First-principles data

When W3Mo4 (I4/mmm) is calculated with r²SCAN, the shear modulus is 141 GPa and the Young's modulus is 365 GPa.
When hexagonal Y$_3$Rh$_2$Au$_3$ (P$\bar{6}$2m) is calculated with r²SCAN, the bulk modulus is 110 GPa.
We ran r²SCAN on the (012) surface of ZrGe4O10 (P-1) and found that its surface energy is 1.2 J/m2.
We ran the study of doping limits (r²SCAN+rVV10, against HSE06's band edges) on KAg3TiSe4 (P-43m) and found that its n-type doping limit below the conduction-band bottom is 1.12 eV.
We ran the study of a defect (r²SCAN, against HSE06's band edges, with one trapped carrier's self-interaction removed) on F in an interstitial position (F$_{\mathrm{i}}$) in cubic Si(CN$_2$)$_2$ (Pn$\bar{3}$m) and found that its defect's formation energy in mid-gap, under the growth that favours it is 0.78 eV and its mid-gap cost of interstitial F from its element is -2.78 eV.
We ran r²SCAN+rVV10 on the (100) facet of tetragonal CaYAlO$_4$ (I4mm) and found that its semilocal electron affinity is 1.03 eV and its semilocal ionisation energy is 5.07 eV.
We ran r²SCAN+rVV10 on α-Zn$_3$P$_2$ and found that its net magnetic moment is 0.0 μB/atom.
When monoclinic AgBiO$_2$ (P2$_1$/m) is calculated with HSE06, the calculated least direct gap is 2.83 eV and the calculated band gap with spin-orbit coupling is 2.11 eV.